We ran DFT-PBEsol on LaPtO4 [P-1] and found that its density of states within about 0.4 eV of the Fermi energy is 0.524 states/eV per atom.
We ran DFT (r2SCAN) on the (10-10) D019 Fe3Ga surface (13.2 Å film) and found that its magnetic moment is 1.83 Bohr magnetons per atom.
When Sc2Ta5VRu8 [I4/mmm] is calculated with hybrid DFT (HSE06) (remark: doubtful: it includes the strain energy of another functional's geometry), the mixing enthalpy with respect to P4/mmm ScV3Ru4 and P4/mmm ScTa3Ru4 is -79.97 meV/atom.
We ran DFT-PBEsol on a thin (10-11)-oriented layer of Ta6Al7 (about 13 Å thick, with Ge for the outermost Al) and found that its vacuum work function is 4.00 eV.
We ran DFT-PBEsol on the (001) YbAuIn2 surface [Cmcm] (3.8 Å film) (remark: doubtful) and found that its density of states within about 0.2 eV of the Fermi energy is 1.230 states/eV per atom.
We ran PET-OMAD-S (machine-learned potential) on AgRh3Pt5 [Fmm2] and found that its G_VRH is 91.86 GPa, its Young's modulus (Voigt–Reuss–Hill average) is 245.3 GPa, its max. Γ phonon freq. (computed cell) is 203.4 cm^-1, its mixing enthalpy with respect to I4/mmm Rh4Pt5 and I4/mmm Ag4Pt5 is 51.52 meV/atom, its isotropic Poisson ratio (VRH) is 0.335 and its polycrystalline longitudinal elastic wave velocity vl is 4.592 km s⁻¹.
When tantalum on the gold site (Ta_Au) in A15 Ti3Au (1 in 8) is calculated with SCAN+rVV10 (remark: doubtful: it includes the strain energy of another functional's geometry), the substitutional energy is 3.02 eV.
When Hf5VNb2Co4 [I4/mmm] is calculated with HSE12s, the computed E_gap is 0.00 eV.
We ran r²SCAN+SOC on La2AsSe [P4/mmm] (remark: doubtful: it includes the strain energy of another functional's geometry) and found that its ΔEf is -2.10 eV per atom.
When Ca4Mg3 [R-3] is calculated with MS2, the density of states within about 0.4 eV of the Fermi energy is 0.830 states/eV per atom.
We ran DFT (LDA) on phosphorus on the nitrogen site (P_N) in CaCo2Si2N [I4/mmm] (1 in 5) and found that its density of states within about 0.4 eV of the Fermi energy is 0.429 states/eV per atom.
When the (010) Hf3Pt2PdZnIn2 surface [Amm2] (19.3 Å film) is calculated with vdW-DF-cx, the vacuum work function is 4.06 eV.
We ran DFT (r2SCAN) on ruthenium on the gallium site (Ru_Ga) in tetragonal silver gallium sulfide (1 in 10) and found that its net μ_spin per cell is 1 μB and its max. atomic spin moment ms is 0.610 μB.
When Fe2Pt2Ni3 [I4/mmm] is calculated with BLYP+SOC, the magnetic moment is 1.09 Bohr magnetons per atom.
When the (11-20) Ni2AuSn2 surface [P3m1] (8.5 Å film) is calculated with r²SCAN+rVV10, the vacuum work function is 4.72 eV.
We ran hybrid DFT (HSE06) on Pt2PdSn6 [P-3m1] and found that its density of states within about 0.2 eV of the Fermi energy is 0.277 states/eV per atom.
When LaYO2Te [I4mm] is calculated with hybrid DFT (HSE06), the atomic volume is 20.7 Å³ per atom.
We ran DFT-PBEsol on ordered InP0.5As0.25Sb0.25 [P3m1] and found that its atomic volume is 28.3 Å³ per atom.
We ran DFT (r2SCAN) on Cs5CuBi2 [R-3m] and found that its length of lattice vector a is 6.564 angstrom, its c lattice constant is 30.15 angstrom, its density ρ is 5.075 g/cm³, its mean nearest-neighbor separation is 3.415 angstrom and its minimum interatomic distance is 2.567 angstrom.
When a neutral Ta vacancy in Zr2TaGe2 [P4/mbm] (40-atom cell) is calculated with MS0, the density of states within about 0.4 eV of the Fermi energy is 0.507 states/eV per atom.
When MnGeTe3 [R-3] is calculated with r²SCAN+rVV10, the ΔEf is -0.28 eV per atom.
We ran PET-OMAD-S (machine-learned potential) on Pd9Sn2Bi [P4/mmm] and found that its G_VRH is 52.49 GPa, its Young's modulus (Voigt–Reuss–Hill average) is 141.4 GPa, its c11 is 214.6 GPa, its c12 is 125.1 GPa, its c13 is 124.0 GPa and its c33 is 209.3 GPa.
We ran DFT-PBEsol on Y3NiIn2Ga3 [P-62m] and found that its c33 is 132.9 GPa, its c44 is 73.95 GPa, its isotropic Poisson ratio (VRH) is 0.259, its polycrystalline longitudinal elastic wave velocity vl is 4.465 km s⁻¹, its transverse acoustic velocity vT in polycrystalline form is 2.547 km s⁻¹ and its elastic-constant Debye temperature TD is 307.6 K.
When the (100) Nb6WRh surface [I4/mmm] (9.1 Å film) is calculated with r²SCAN+SOC (remark: doubtful: it includes the strain energy of another functional's geometry), the specific surface energy is 2.47 J/m^2.
When platinum on the rhodium site (Pt_Rh) in V7Rh [Im-3m] (1 in 4) is calculated with hybrid DFT (HSE06), the density of states within about 0.4 eV of the Fermi energy is 0.874 states/eV per atom.
We ran TASK on the (010) IrSiTe surface [P21/c] (6.3 Å film) and found that its ionization potential is 4.78 eV.
When Fe4Ir7Ni [P-3m1] is calculated with DFT-PBEsol, the length of lattice vector a is 2.661 angstrom and the c lattice constant is 25.27 angstrom.
We ran DFT (r2SCAN) on cadmium on the silver site (Cd_Ag) (site 1 of 3) in CsAg3F6 [P1] (1 in 9) (remark: doubtful: the cells may be in different spin or electronic states, so their differences needn't come from the stated change) and found that its volume change per atom is 1.183 %.
We ran HISS on the (001) manganese hexafluorotitanate surface [Fm-3m] (7.9 Å film) and found that its ionization potential is 9.63 eV.
We ran PET-OMat-S (machine-learned potential) on ordered Rb0.75K0.25InSbH [R3m] and found that its c44 is 6.65 GPa, its max. Γ phonon freq. (computed cell) is 1354 cm^-1, its mixing enthalpy with respect to R3m KInSbH and R3m RbInSbH is 0.251 meV/atom, its isotropic Poisson ratio (VRH) is 0.277, its polycrystalline longitudinal elastic wave velocity vl is 2.868 km s⁻¹ and its transverse acoustic velocity vT in polycrystalline form is 1.592 km s⁻¹.
When PdNiCuIn2 [P3m1] is calculated with MACE-MPA-0 (machine-learned potential), the G_VRH is 24.32 GPa, the Young's modulus (Voigt–Reuss–Hill average) is 67.02 GPa, the c11 is 124.2 GPa, the c12 is 81.72 GPa, the c13 is 60.56 GPa and the c33 is 170.3 GPa.
We ran DFT-PBEsol on a neutral zinc-site vacancy (V_Zn) (next to 2 S and 2 Te) in ordered Cd0.6Zn0.4S0.8Te0.2 [Imm2] (30-atom cell, from the pure elements) and found that its E_form is 2.17 eV.